Si3Ge (P-4m2) with N on 12.5% of the Ge sites (1.5×10²¹ cm⁻³), ordered alloy, periodic array of neutral dopants, at the undoped r2SCAN lattice, site symmetry m | r²SCAN (remark: not checked against measurements; another form is close in energy, and other methods may prefer it) | average distance from N to its nearest neighbors: 2.169 Å | shortest N nearest-neighbor distance: 1.854 Å | length of the longest bond between nitrogen and its nearest neighbours: 3.108 Å | N off-center displacement: 0.57 Å | magnetic moment per dopant atom: 1 μB | mean undoped-host bond length at the substitution site: 2.396 Å
GaAs (F-43m) with N replacing 3.12% of the As atoms (6.9×10²⁰ cm⁻³), periodic array of neutral dopants, at the undoped r2SCAN lattice, site symmetry -43m | r²SCAN (remark: not checked against measurements) | average distance from N to its nearest neighbors: 2.085 Å | N off-center displacement: 0.00 Å | mean undoped-host bond length at the substitution site: 2.454 Å